Computed values

crystal	symmetry	system	theory	remark	result
a-SiO₂ with a surface OH coverage of 4.1 per nm²	-	tricarbonyl(trimethylenemethane)ruthenium adsorbed on a full inhibitor layer of (dimethylamino)trimethylsilane (bound by SiMe3(NMe2) + H* → SiC3H9* + C2H7N; 2.8 per nm²), less one molecule per cell,, A = 1.45 nm², P = 10 Pa	transition-state theory on HSE06-D3(BJ)//r2SCAN+rVV10	not checked against measurements; one patch of a glass that a learned potential made; the slab has a lower form; with estimated vibrations	log10 of the fractional coverage of physisorbed or chemisorbed intact molecules in equilibrium with the gas at 250 °C, not counting reactions -8.3
amorphous Si3N4 with 4.3 NH2 and 4.3 NH per nm²	-	reaction Mo(CO)6 → Mo(CO)5* + CO at a full inhibitor layer of pivalic acid (bound by tBuCOOH + NH2* → C5H9O2* + NH3; 3.4 per nm²), less one molecule per cell,, 1.16 nm² cell	rev-vdW-DF2//r2SCAN+rVV10	not checked against measurements; its edge-sharing tetrahedra may be unusually reactive; one patch of a glass that a learned potential made; the slab has a lower form	transition-state energy referenced to the reactants at infinite separation 1.37 eV; energy barrier with respect to the adsorbed state 1.88 eV; TS energy on the inhibited surface relative to that on the uninhibited surface, each at its best site 0.71 eV; reaction energy to the adsorbed products, relative to the separated reactants 0.71 eV; ΔE, separated reactants → separated products 0.71 eV
anatase TiO2	I41/amd	N on O's site next to interstitial H, charge 0, Cs symmetry, local vibrational mode: the highest of 2, mainly a stretch of N-H	r2SCAN meta-GGA	-	anharmonic fundamental frequency in the independent-mode approximation 3210 cm⁻¹; anharmonic wavenumber of the first overtone 6258 cm⁻¹; anharmonic v = 0 → 1 transition wavenumber on deuteration (H → D) 2372 cm⁻¹; hydrogen-to-deuterium ratio of anharmonic vibrational wavenumbers 1.353; anharmonic frequency shift relative to the harmonic value -4.6 %
wurtzite ZnO alloyed with Li and Al at 25% and 25% of the cation sites, respectively	-	stress-free, Zn₂₄Li₁₂Al₁₂O₄₈ SQS supercell, one configuration, monodomain	GGA-PBEsol	not checked against measurements	C11 165 GPa; C12 82 GPa; C13 75 GPa; C33 170 GPa; C44 41 GPa
asymmetric 35.4° Σ27 (1 4̄ 1)/(1̄1 4̄ 5) CSL boundary containing Ni in place of Al in CsCl-type NiAl	-	1.92 antisites per square nanometer, most stable of the structures examined	r2SCAN meta-GGA	not checked against measurements	mean segregation energy per antisite atom (segregated state minus substitutional state in bulk NiAl) -0.73 eV
chlorinated monoclinic HfO2(-111), with 9.2 Cl per nm²	-	ligand transfer Cl* + HCOOH → HCOO* + HCl, which hands HCOO to a top Hf atom (originally bonded to 4 O and 3 Cl), 1.31 nm² cell	rev-vdW-DF2//r2SCAN+rVV10	r2SCAN+rVV10 missed its lab check on barriers; a lower path may exist; includes the strain of a crowded layer	reaction barrier with respect to the adsorbed reactant 1.07 eV; energy of the TS referenced to the separated reactants 0.68 eV
rutile germanium(IV) oxide	-	O monovacancy (VO), charge +2, atom: Ge with 5 O at 1.77 to 1.87 Å, 2.1 Å from the defect	HSE06 ΔSCF on r2SCAN geometries	such values missed their lab check	Ge 2p binding energy shift with respect to the pristine bulk 1.06 eV
Hf₀.₅Zr₀.₅O₂ (polar orthorhombic Pca2₁) doped with Ca on 3.12% of the cation sublattice and charge-balanced by vacancies on 1.56% of O sites	-	biaxially strained (-2%) (111) film, single Zr₁₆Hf₁₅CaO₆₃ SQS, coherent polarization reversal, O-crossing path through Pbcm (cation planes traversed)	GGA-PBEsol	not checked against measurements	switching barrier E_b 137.1 meV per formula unit; energy of the polarization-reversed state with respect to the starting state, for a fixed dopant arrangement 1.6 meV per formula unit; half of the polarisation reversal 2P_s along the c-axis 64.5 μC/cm2
one copper atom incorporated on the molybdenum sublattice of tetragonal MoSi₂ at 3.1 Å below the silicon-terminated (112) face	-	-	rev-vdW-DF2	this method missed its lab check on pure metals	energy to replace one molybdenum atom with copper using the elemental solids as reservoirs 2.37 eV; solute segregation energy (zero at the corresponding site 5.0 Å deep, negative where this site is more stable) -0.48 eV
gaseous Co(acac)⁺	-	quartet, cation of: (acetylacetonato)cobalt	ωB97X-D3(BJ)	-	center-to-ligand Co-O separation 1.837 Å; O–Co–O valence angle 104 deg
gaseous ZrHCl2	-	name: dichlorohydridozirconium	PBE0-D3(BJ)//ωB97X-D3(BJ)	not checked against measurements; a ground state's spin is unsure	electron affinity (adiabatic) 1.33 eV; VDE of the anion 1.52 eV
T-phase (P4mm) BaTiO₃ (001) layer between two grounded Ag (001) contacts	-	17 cation planes thick, ending in TiO2, fcc Ag strained to fit the film, abrupt single-domain model	PBEsol on r2SCAN+rVV10 geometries	the same calculation in HSE06 missed its lab check; sensitive to the k-mesh; sensitive to spin; carriers spilled into the film in r2SCAN+rVV10, so barriers and fields reflect a pinned band edge, not the interface	n-type SBH (polarization away from the interface) -0.21 eV; n-type SBH (polarization into the interface) -0.28 eV; p-type SBH (polarization away from the interface) 2.00 eV; p-type SBH (polarization into the interface) 2.07 eV
aqueous reaction Si(OH)2(CH3)(OSi(OH)3) + H3PO4 → Si(OH)2(CH3)(OP(O)(OH)2) + Si(OH)4	-	un-ionized molecules at 1 M in pure water, without explicit solvation	LC-ωPBE-D3(BJ)/SMD//B3LYP-D4	checked against only a few measurements	reaction free energy at 25 °C 4.0 kJ mol⁻¹
copper dialuminide (CuAl₂)	I4/mcm, No. 140	diffusion of interstitial S, along [001], where transport is fastest, 1 bar S₂ atmosphere, treated as an ideal dilute solution without compound formation	r2SCAN+rVV10 + harmonic transition-state theory on rescaled r2SCAN geometries and vibrations	not checked against measurements	log10 permeability in atoms/(m·s) at 400 °C 10.4; log10 permeability in atoms/(m·s) at 800 °C 13.2
V_O in a-In-Ga-Zn-O (In:Ga:Zn = 2:3:1)	-	S4 (174-atom structural model)	DD-PBE0	a learned potential made the glass; not checked against measurements; corrected for the glass's own relaxation	long-range diffusion barrier relative to the most stable site, q = +2 1.25 eV
adsorbed SiHCl₃ on Rh(111)	-	-	optB88-vdW//rev-vdW-DF2	the same calculation in rev-vdW-DF2 missed its lab check; some starts fell apart, so it may be short-lived	surface binding energy of the adsorbate, E_b (negative if bound) -0.64 eV; E_f [HCl(g)/SiH₄(g)/H₂(g) reference] -3.14 eV
Hf₀.₅Zr₀.₅O₂ (polar orthorhombic Pca2₁) doped with Mg on 3.12% of the cation sublattice and charge-balanced by vacancies on 1.56% of O sites	-	ε = -2% (biaxial), (001) film, Zr₁₆Hf₁₅MgO₆₃ SQS supercell, uniform P reversal along the tetragonal-mediated path	r2SCAN+rVV10	-	volume per cation site (TS) 32.54 Å³; calculated energy gap (at the transition state) 4.46 eV
amorphous Al2O3 with 7.2 OH per nm²	-	F atom (in a molecule with no bond to the surface; bonded to C; one of 3 alike) of intact adsorbed CF3COOH, coverage 0.90 per nm²	r2SCAN ΔSCF on r2SCAN+rVV10 geometries	not checked against measurements; one small patch, and a learned potential made the glass; the surface is metastable, as it has a lower form; at best metastable, as a reacted form is lower	E_B(F 1s) − E_B(F 1s, F bonded to C in CF₃COOH gas) -0.99 eV; initial-state contribution to the fluorine 1s chemical shift from fluorine bonded to carbon in CF₃COOH vapour 0.07 eV; F 1s final-state shift (screening part only) vs. C-bonded F in CF₃COOH(g) -1.06 eV
gas-phase dissociative ionization e⁻ + GaCpMe → GaMe⁺ + Cp + 2 e⁻	-	-	CCSD(T)//ωB97X-D3(BJ)	not checked against measurements	thermodynamic threshold (T = 0 K) 9.13 eV
m-phase HfO₂(001) on an amorphous SiO₂ layer	-	Hf atom (bonded to 5 O at 2.05 to 2.23 Å and 1 Si at 2.75 Å; 2.0 Å from the defect's centre; 1.2 Å into the monoclinic HfO2 from the interface) at an O vacancy (charge -1; spin moment 1 μB; 0.5 Å into the monoclinic HfO2 from the interface) in a stack	r2SCAN ΔSCF on HSE06 geometries	atoms' shifts narrowly missed their lab check; one small model of the interface; the mean of any spin-split line; the frozen core made Hf's shifts 21% too large in test molecules	Hf 4f CLS vs. the same atom with the defect absent -1.98 eV
osmium (Os)	P6₃/mmc, No. 194	O interstitial defect (Oᵢ), energetically favored site, oxygen surrounded by 4 Os, supplied by H₂O decomposition giving off H₂	PBEsol on rescaled r2SCAN geometries	the same calculation in r2SCAN missed its lab check on heats of solution	solution energy E_sol excluding zero-point energy 5.17 eV; energy of solution corrected for zero-point vibrations using r2SCAN frequencies 5.00 eV
amorphous In-Ga oxide (In:Ga = 1:5)	-	O atom (bonded to 2 In and 1 Ga; 3.49 Å from the defect) at interstitial H (charge -1; as H on metal; nearest metals Ga at 1.5 Å, Ga at 2.8 Å, Ga at 3.1 Å, Ga at 3.3 Å and In at 3.4 Å)	r2SCAN meta-GGA	not checked against measurements; a learned potential made the glass; usually not the lowest form at this charge; without the cell's charged background, about 0.2 eV higher per unit of positive charge; with the core hole its sign may differ	initial-state ΔBE(O 1s) vs. the O mean in the defect-free film -0.49 eV; initial-state oxygen 1s core-electron binding energy minus that of the same atom without the defect -0.05 eV
adsorbed Mo(HBr)(NH)Br on β-phase Mo₂N(001) with a mixed Mo–N termination	-	-	RPBE//rev-vdW-DF2	the same calculation in rev-vdW-DF2 missed its lab check; the program warned about an electronic state	E_f (vs. Mo(s), HBr(g), NH₃(g), H₂(g)) -0.89 eV
gaseous IrO2Cl	-	name: chlorodioxoiridium	ωB97M-V//ωB97X-D3(BJ)	not checked against measurements; unsure, as CCSD(T) disagrees	vertical electron affinity (VEA) 2.36 eV
4H-carborundum	-	O–vacancy complex (OC–VSi), 4H polytype, charge +1, spin 3/2, on the hexagonal site of C and the quasi-cubic site of Si, about Cs symmetry, nucleus: O with 3 Si at 1.84 Å, part of the defect, 3.52 Å from the atom with the most spin	DD-PBE0 on HSE06 geometries	a state with opposed spins is lower; not HSE06's ground state	¹⁷O Fermi contact term -0.89 MHz; ¹⁷O axial hyperfine parameter b with A∥ = a + 2b -0.75 MHz; nuclear quadrupole coupling constant of ¹⁷O 6.33 MHz; atomic spin population (Voronoi partitioning) 0.021 electrons
bare cubic TaN(100), distorted	-	Mo(CO)6 adsorbed, slab cell with a surface area of 1.54 nm²	r2SCAN+rVV10	a structure isn't fully relaxed; the ideal slab's distortion is peculiar to this cell	supercell dipole moment change due to adsorption, positive when the positive end points to the vacuum -1.07 e Å; ΔΦ_ads 1.17 eV; shift in the adsorption energy due to zero-point vibrations -0.02 eV; entropy change on adsorption (harmonic approximation, 250 °C, 1 bar) -268 J/(mol K)
low-density a-InGaZnO₄ model with ρ = 4.75 g·cm⁻³	-	Zn atom (bonded to 5 O; to 4 O without the defect; 2.60 Å from the defect) at interstitial H (charge -1; as a hydroxyl; nearest metals Zn at 2.6 Å, Zn at 2.6 Å, In at 2.7 Å, Ga at 2.8 Å and Ga at 3.1 Å)	r2SCAN meta-GGA	not checked against measurements; a learned potential made the glass; metals trap two of the electrons, and in HSE06 such forms are almost never as stable as charge +1; without the cell's charged background, about 0.2 eV higher per unit of positive charge; with the core hole its sign may differ	initial-state ΔBE(Zn 1s) vs. the Zn mean in the defect-free film -0.12 eV; initial-state zinc 1s core-electron binding energy minus that of the same atom without the defect -0.77 eV
gas-phase reaction InMe2(dmp) + NH3 → InMe(NH2)(dmp) + CH4	-	dmp: 3-dimethylaminopropyl	r2SCAN-D4//PBE0-D3(BJ)	not checked against measurements	ΔrH(298 K) -43.7 kJ mol⁻¹
O at the coincidence interface of Ru(0001) with β-Si3N4(0001)	-	one solute atom per 1.58 nm², matched at 25:3 surface cells, rotated by 30°, Si3N4 strained by 2.6% and 2.6%	r2SCAN meta-GGA	this method missed its lab check; an idealized interface, with no sites tried inside the Si3N4	Rice-Wang strengthening energy per solute atom (positive = strengthening, negative = embrittling), solute remaining on the Ru surface -0.86 eV; change in the Griffith work of interfacial separation due to the solute (solute on the Ru fracture surface) -0.09 J/m2
an isolated pair of neutral Ga and Ge atoms	-	lowest electronic state found, relative to the separate atoms	scalar-relativistic Hartree-Fock	not checked against measurements	interatomic potential at 1.2 Å 42.00 eV; interatomic potential at 1.3 Å 27.56 eV; interatomic potential at 1.4 Å 18.25 eV; interatomic potential at 1.5 Å 12.06 eV; interatomic potential at 1.6 Å 7.876 eV; interatomic potential at 1.8 Å 2.768 eV
[Si(C₃H₃O₄)(OH)₃(H₂O)] = [Si(C₃H₂O₄)(OH)₃]⁻ + H₂O + H⁺ in water	-	ligand, in any protonation state: malonate	r2SCAN-D4/SMD//B3LYP-D4 with 12 explicit outer waters	the same calculation in ωB97M-V/SMD missed its lab check; the method's mean absolute error on like measurements is 2.6 log units	pK_a at 25 °C -1.2
gaseous SiH2(nBu)⁺	-	singlet, cation of: butyldihydridosilicon	ωB97X-D3(BJ)	-	center-to-ligand Si-H separation 1.470 Å; center-to-ligand Si-C separation 1.841 Å; smallest carbon–silicon–hydrogen angle 120 deg; widest angle at silicon between Si–C and Si–H bonds 121 deg; H–Si–H valence angle 115 deg